compound, space group, case, method, remark, result
C2 Nb1 Si1, P3m1, -, AM05, -, DOS within ~0.4 eV of EF 0.357 states/eV per atom
C4 Hf1 Nb2 Ta1, P4/mmm, "Ta-site Ti, 1/4 substitution", PBEsol, doubtful, DOS within ~0.4 eV of EF 0.310 states/eV per atom
Rb2KVF6, Fm-3m, -, RPBE, doubtful, DOS within ~0.4 eV of EF 0.384 states/eV per atom; spin polarisation near the Fermi level 100 %
Al2 As1 In1 Sr1, P3m1, -, optB86b-vdW, -, DOS within ~0.4 eV of EF 0.375 states/eV per atom